At the DFT (r2SCAN) level, orthorhombic perovskite HfSrO3 (001) in #62 (thickness t = 8.6 Å) shows an ionization potential (IP) of 6.00 eV.
At the DFT (PBEsol) level, Pt_Rh in B2 RhAl (doped with 12.5% platinum) (remark: doubtful) shows an electronic DOS in a window of about ±0.4 eV centered on the Fermi energy of 0.382 states/eV per atom.
According to TPSS, a (101) slab of HfO2 (approximately 9 Å thick) has an ionization potential (IP) of 6.73 eV.
According to r²SCAN+D3(BJ), rhombohedral ordered LiCl0.75Br0.25 (11-20) in #166 (thickness t = 9.3 Å) has an electron affinity (EA) of 1.33 eV.
According to DFT (r2SCAN), Si_P in rock-salt InP (1/16 substitution) (remark: doubtful: it includes the strain energy of another functional's geometry) has an energy of substitution of 1.33 eV.
At the LAK level, a nanosheet of monoclinic BiSb3Se3Te3 in #6 (1L) (remark: doubtful) shows an ionization potential (IP) of 4.89 eV.
At the DFT (LDA) level, the (11-20) surface of HfMoN2 in P-6m2 (5.5 Å film) shows a work function Φ of 3.92 eV.
At the DFT (LDA) level, Mg substituting for Au in AuBeSb in Cmc21 (1 in 8) shows an electronic DOS in a window of about ±0.4 eV centered on the Fermi energy of 0.199 states/eV per atom.
According to DFT (PBE), hexagonal YH3O3 in P63/m has a calculated bandgap energy of 4.13 eV.
According to DFT (PBEsol), rhombohedral MoLiC2 (11-20) in #166 (thickness t = 7.7 Å) has a surface formation energy of 0.80 J/m2.
According to DFT (PBEsol), rhombohedral ordered Mg2Si0.5Ge0.5 in #166 (remark: doubtful: the gap is so narrow that the bands may be crossed or inverted) has a calculated bandgap energy of 0.09 eV.
According to DFT (PBEsol), a neutral Sn vacancy in SnGeSeTe in R3m (28-atom cell) has a mean outward relaxation of the nearest neighbours around the defect of 0.131 angstrom and a max. displacement of host atoms of 0.174 angstrom.
According to PBE+D3(BJ), monoclinic BiSbTe3 in #10 has a D_calc of 7.285 g/cm³, an average nearest-neighbour interatomic distance of 3.054 angstrom, a mean Bi–neighbor distance (6 nearest neighbors) of 3.140 angstrom and a mean Sb–neighbor distance (6 nearest neighbors) of 3.094 angstrom.
According to DFT (PBE), tetragonal AlNiCoTi in #99 has an electronic DOS in a window of about ±0.2 eV centered on the Fermi energy of 0.915 states/eV per atom and a mean magnitude of the group velocity on the Fermi surface of 2.699 10⁵ m/s.
According to DFT (PBE), rhombohedral InBP2 (11-20) in #160 (thickness t = 5.5 Å) has an average nearest-neighbour interatomic distance of 2.088 angstrom, a slab thickness d between the centres of the outermost atoms of 4.372 angstrom and a shortest nearest-neighbor distance of 1.912 angstrom.
At the PET-OMat-S (machine-learned potential) level, trigonal SnGe2 (11-20) in #156 (6.3 Å slab, dangling bonds saturated with H) shows a surface energy referenced to the bulk and molecular H2 of 0.278 J/m2.